| Crystal | Symmetry | Method | Fast impact-ionisation onset E_onset (electrons, G0W0) [eV] | Computed Eg (G0W0, as used in the ionization rates) [eV] | Hole energy at the onset of rapid impact ionization from G₀W₀ [eV] | hot-electron lifetime 15 eV above the conduction band edge (G0W0) [fs] |
|---|---|---|---|---|---|---|
| Ba3Sn2O5S2 | P4/mmm | G0W0@r²SCAN | 11.1 | 2.01 | 5.6 | 1.68 |